Computed values

Crystal, Space group, Case, Method, Remark, Result, lab value
NbTaHf2N4, P-6m2, "tin replacing hafnium, 1 in 8", SevenNet-l3i5 (machine-learned potential), -, substitution energy 5.68 eV, -
Mo2W (100) surface, Fmmm, 7.8 Å film, PET-OMAD-S (machine-learned potential), -, surface energy γ 3.85 J/m2, -
Ge9Sn2Si, Cm, -, GFN1-xTB (tight binding), -, volume 25.2 Å³ per atom, -
AsTaO4, Pc, -, MACE-MPA-0 (machine-learned potential), -, E_f -2.28 eV atom⁻¹, -
SnPd2Li, Fm-3m, "zinc replacing lithium, 1 in 8", r2SCAN+SOC, -, DOS within ~0.4 eV of EF 0.380 states/eV per atom, -
A15 Nb3Ge, Pm-3n, "Bi substituting for Ge, 25% Bi", MS2, doubtful, DOS within ~0.4 eV of EF 0.877 states/eV per atom, -
Si6C4SnGe, P1, -, DFT-r2SCAN, -, volume 13.7 Å³ per atom, -
Ga6Te2SSe3, -, sheet, PBEsol+D3, -, calculated E_gap 1.59 eV, -
Sb4Se3S3, P2/m, -, PBE+D3(BJ), -, E_f -0.30 eV atom⁻¹, -
Ta2O5 (ditantalum pentoxide), Cmmm, "(010)-oriented surface, 19.5 Å film", HSE06@PBE, -, calculated E_gap 2.83 eV, bulk Ta2O5 (phase not stated): band gap = 4.2 eV (300 K)
WHfO5, Pm, "nitrogen replacing oxygen (site 4 of 5), 10% N", r2SCAN+rVV10, doubtful, DOS within ~0.4 eV of EF 0.195 states/eV per atom, -
Cd2MgSeTe2 (010) surface, Cm, 6.7 Å film, DFT-r2SCAN, -, surface energy γ 0.35 J/m2, -